| Formula | Space group | Functional | Result |
|---|---|---|---|
| C<sub>8</sub>H<sub>8</sub>Br<sub>2</sub>CoN<sub>4</sub> | I4<sub>1</sub>22, #98 | r²SCAN+rVV10 and HSE06 | maximum e<sub>31</sub>,f 0.03 C m⁻²; highest piezoelectric harvester figure of merit 0.02 GPa |
| V4O7F5 | P1 | r²SCAN+U and HSE06 | maximum e<sub>31</sub>,f 1.49 C m⁻²; highest piezoelectric harvester figure of merit 8.2 GPa |
| BaMgF<sub>4</sub> | Cmc2<sub>1</sub>, #36 | r²SCAN | maximum e<sub>31</sub>,f 0.82 C m⁻²; highest piezoelectric harvester figure of merit 5.7 GPa |
| BaSrCu2O4 | Amm2 | r²SCAN and HSE06 | maximum e<sub>31</sub>,f 0.84 C m⁻² |
| Ag<sub>2</sub>HgSiSe<sub>2</sub>S<sub>2</sub> | C2, #5 | r²SCAN | maximum e<sub>31</sub>,f 0.76 C m⁻²; highest piezoelectric harvester figure of merit 4.2 GPa |
| MgAl<sub>2</sub>Si<sub>6</sub>O<sub>16</sub> | P1, #1 | r²SCAN | maximum e<sub>31</sub>,f 0.20 C m⁻²; highest piezoelectric harvester figure of merit 0.92 GPa |
| Bi3InSe6 | Cmc21 | r²SCAN+rVV10 and r²SCAN | maximum e<sub>31</sub>,f 3.42 C m⁻²; highest piezoelectric harvester figure of merit 8.4 GPa |
| Ag3In2GaSe6 | C2 | r²SCAN+rVV10 and r²SCAN | maximum e<sub>31</sub>,f 0.38 C m⁻²; highest piezoelectric harvester figure of merit 1.5 GPa |